Simulation summary

HSE06 gives C10H8ClN3O4 [P21] a calculated smallest valence-to-conduction band separation at the same k-point of 3.63 eV and a calculated SOC-corrected band gap of 3.59 eV.

r2SCAN shifted to the HSE06 gap predicts that NaErO2 [R-3m] (remark: 4f levels left out) has a direct absorption edge (α = 1 μm⁻¹) of 5.90 eV, a calculated absorption threshold measured from the band-gap energy of 0.02 eV, a direct absorption edge (α = 10 μm⁻¹) of 6.53 eV, an α_dir(589 nm) of 0.00 per μm and a photovoltaic efficiency limit of a 0.5 μm film from direct optical transitions of 0.0 %.

r2SCAN gives ZnAgMg6 [I4/mmm] a mean Mg Bader volume of 15.1 Å3, a mean Ag Bader volume of 37.6 Å3 and a mean Zn Bader volume of 32.4 Å3.

r2SCAN gives YPt2Ge2 [C2/m] a D(EF) with spin-orbit interaction of 0.35 per eV per atom.

r2SCAN gives Ga2La8Ge [C2/m] a resistivity–mean free path product along the worst axis of 29.8 ×10⁻¹⁶ Ω m².

r2SCAN predicts that HfZrNi2Cu2Al2 [P-4m2] has an absorptive part of the interband relative permittivity at 0.5 eV of 4.9, an absorptive part of the interband relative permittivity at 0.75 eV of 50, an absorptive part of the interband relative permittivity at 1 eV of 42, an absorptive part of the interband relative permittivity at 1.25 eV of 30, an absorptive part of the interband relative permittivity at 1.5 eV of 22 and an absorptive part of the interband relative permittivity at 2 eV of 13.

r2SCAN shifted to the HSE06 gap gives MoIn2Ba3O9 [P-3m1] a direct absorption edge (α = 1 μm⁻¹) of 3.10 eV, a calculated absorption threshold measured from the band-gap energy of 0.09 eV, a direct absorption edge (α = 10 μm⁻¹) of 4.00 eV, an α_dir(589 nm) of 0.00 per μm and a photovoltaic efficiency limit of a 0.5 μm film from direct optical transitions of 3.2 %.

r2SCAN predicts that AuV7 [Pm-3] has a wavelength of the dip in reflectivity of 410 nm and a reflectivity at the dip wavelength of 54 %.

r2SCAN predicts that PrBa2SbO6 [Fm-3m] has a bulk modulus K of 135 GPa.

r2SCAN+rVV10 predicts that Bi2YRb3S6 [C2/m] has a formation energy relative to the convex hull of 0.0 meV/atom, a cohesive energy per atom of 3.89 eV per atom, a crystallographic density Dx of 4.74 g/cm³ and a DFT+SOC formation energy of -1.293 eV per atom.

r2SCAN predicts that GaPdLiO4 [Imma] has an elastic constant C44 of 86.2 GPa, an elastic constant C55 of 80.2 GPa and an elastic constant C66 of 50.8 GPa.

r2SCAN+rVV10 predicts that C17H12F12N12 [I-4] has a 2p orbital population per F atom (occupied states) of 5.2 and a VBM-referenced center of mass of the occupied F 2p partial DOS of -5.10 eV.